formula & system & functional & remark & result \\
\hline
a-Ga-Zn-O (cation ratio Ga:Zn = 1:2) & Zn atom (bonded to 4 O; 2.49 Å from the defect) at interstitial H (charge +1; as a hydroxyl; nearest metals Zn at 2.4 Å, Ga at 2.4 Å, Zn at 2.5 Å, Zn at 2.7 Å and Ga at 2.9 Å) & LAK on r²SCAN geometries & such values missed their lab check; a learned potential made the glass & quadrupole coupling C_Q of ⁶⁷Zn -44.0 MHz \\
amorphous Ga-Zn oxide (Ga:Zn = 1:5) & Zn atom (bonded to 5 O; 3.58 Å from the defect) at an O vacancy (charge 0; the missing O was bonded to 4 Zn; nearest metals Zn at 1.6 Å, Zn at 1.7 Å, Zn at 1.9 Å, Zn at 2.4 Å and Zn at 3.1 Å) & LAK on r²SCAN geometries & such values missed their lab check; a learned potential made the glass & quadrupole coupling C_Q of ⁶⁷Zn 14.2 MHz \\
amorphous In-Ga-Zn oxide (In:Ga:Zn = 2:1:3) & Zn atom (bonded to 5 O at 2.00 to 2.37 Å), defect-free, quenched sample 7 & DFT-r2SCAN & such values missed their lab check; a learned potential made the glass & quadrupole coupling C_Q of ⁶⁷Zn -16.1 MHz; field-gradient asymmetry η 0.46 \\
a-InGaZnO (In:Ga:Zn = 1:3:6) & Zn atom (bonded to 3 O; to 4 O without the defect; 3.00 Å from the defect) at interstitial H (charge -1; as a hydroxyl; nearest metals Zn at 2.5 Å, Ga at 2.5 Å, Zn at 2.5 Å, Ga at 2.7 Å and Zn at 3.0 Å) & HSE06 on r²SCAN geometries & such values missed their lab check; a learned potential made the glass; metals trap two of the electrons, and in HSE06 such forms are almost never as stable as charge +1; includes a lasting rearrangement of the glass & quadrupole coupling C_Q of ⁶⁷Zn 31.3 MHz \\
a-In-Zn-O (cation ratio In:Zn = 1:3) & Zn atom (bonded to 4 O; 2.45 Å from the defect) at an O vacancy with one H 3.9 Å away (charge -1; as H on metal; the missing O was bonded to 1 In and 3 Zn; the metals nearest to the vacant site are Zn at 1.5 Å, Zn at 1.7 Å, Zn at 1.8 Å, Zn at 2.6 Å and Zn at 2.9 Å) & HSE06 on r²SCAN geometries & such values missed their lab check; a learned potential made the glass; metals trap two of the electrons, and in HSE06 such forms are almost never as stable as charge +1 & quadrupole coupling C_Q of ⁶⁷Zn 10.6 MHz \\
a-In-Zn-O (cation ratio In:Zn = 1:5) & Zn atom (bonded to 4 O and 1 H; to 4 O without the defect; 1.81 Å from the defect) at interstitial H (charge -1; as H on metal; nearest metals In at 1.8 Å, Zn at 1.8 Å, Zn at 2.8 Å, Zn at 2.9 Å and Zn at 3.0 Å) & DFT-r2SCAN & such values missed their lab check; a learned potential made the glass; usually not the lowest form at this charge; the sign means little, as η is near 1 & quadrupole coupling C_Q of ⁶⁷Zn -22.6 MHz; field-gradient asymmetry η 0.95 \\
a-In-Zn-O (cation ratio In:Zn = 2:1) & Zn atom (bonded to 4 O; 3.65 Å from the defect) (the lower in coupling of 2 such) at an O vacancy (charge +2; the missing O was bonded to 1 In and 3 Zn; nearest metals Zn at 1.9 Å, Zn at 2.3 Å, Zn at 2.4 Å, In at 2.5 Å and In at 3.3 Å) & LAK on r²SCAN geometries & such values missed their lab check; a learned potential made the glass; the sign means little, as η is near 1 & quadrupole coupling C_Q of ⁶⁷Zn 14.5 MHz \\
a-InGaZnO₄ cooled at a rate of 3 × 10¹² K/s & Zn atom (bonded to 5 O at 1.95 to 2.17 Å), defect-free, quenched sample 6 & HSE06 on r²SCAN geometries & such values missed their lab check; a learned potential made the glass; the sign means little, as η is near 1 & quadrupole coupling C_Q of ⁶⁷Zn -18.2 MHz \\
a-In-Zn-O (cation ratio In:Zn = 1:2) & Zn atom (bonded to 4 O at 1.92 to 2.05 Å) (the lower in coupling of 2 such), defect-free, quenched sample 5 & DFT-r2SCAN & such values missed their lab check; a learned potential made the glass & quadrupole coupling C_Q of ⁶⁷Zn -24.0 MHz; field-gradient asymmetry η 0.29 \\